First-principles data

Calculations on a 2D sheet of beta-hafnium nitride iodide (1 layer) with DFT (PBE) (remark: doubtful: it includes the strain energy of another functional's geometry) yield a ΔEf of -1.55 eV per atom.
With PET-OMat-S (machine-learned potential), we obtain for rhombohedral CuCoHf2Ge2 in R3m a ΔEf of -0.52 eV per atom.
Calculations on triclinic Au2Rb2I3Cl3 in P1 with PET-OMat-S+D3(BJ) (machine-learned potential) yield a ΔEf of -1.08 eV per atom.
Calculations on Ti2Sb in I4/mmm with DFT (PBE) yield a ΔEf of -0.47 eV per atom.
Calculations on monoclinic Ti3Zr2HfN6 in Cm with DFT (PBEsol) yield a ΔEf of -1.88 eV per atom.
Calculations on monoclinic GST in Cm with r2SCAN+rVV10 (remark: doubtful: it includes the strain energy of another functional's geometry) yield a ΔEf of -0.04 eV per atom. In the lab, Ge2Sb2Te5 (layered tetradymite-like, P-3m1) shows a formation enthalpy of -96.16 kJ/mol, or -0.1107 eV/atom (298 K, silver-saturated, extrapolated from 455-505 K, EMF of galvanic cells).
Calculations on a 2D sheet of rhombohedral NbSTe in R3m (1 layer) with rev-vdW-DF2 yield a ΔEf of -0.69 eV per atom.
With TPSS, we obtain for tetragonal ordered Sn0.5Si0.5O2 in I4_1md (remark: doubtful: it includes the strain energy of another functional's geometry) a ΔEf of -2.10 eV per atom.
Calculations on Lu2GeSiO7 in Cm with WC (remark: doubtful: it includes the strain energy of another functional's geometry) yield a ΔEf of -3.00 eV per atom.
Calculations on SrNb3C6 in R3m with DFT (PBEsol) (remark: doubtful: it includes the strain energy of another functional's geometry) yield a ΔEf of 0.13 eV per atom.
With PBE+D3(BJ), we obtain for a sheet of Sb4Se3Te3 in Pm (1 layer) a ΔEf of -0.11 eV per atom.
With PBE+D3(BJ), we obtain for tetragonal AlInAg2Se4 in I-4 (remark: doubtful: it includes the strain energy of another functional's geometry) a ΔEf of -0.45 eV per atom.
Calculations on orthorhombic iron ditelluride with vdW-DF-cx (remark: doubtful: it includes the strain energy of another functional's geometry) yield a ΔEf of -0.09 eV per atom. As measured, it has a formation enthalpy of -17.2 kcal/mol (298 K).
Calculations on a 2D sheet of monoclinic ordered W0.5Mo0.5Te2 in Cm (1 layer) with PBE+D3(BJ) yield a ΔEf of -0.03 eV per atom.
With DFT (r2SCAN), we obtain for a 2D sheet of In6Te3Se2S a ΔEf of -0.56 eV per atom.
Calculations on monoclinic Si5C3Ge2 in C2 with DFT (r2SCAN) (remark: doubtful: it includes the strain energy of another functional's geometry) yield a ΔEf of 0.11 eV per atom.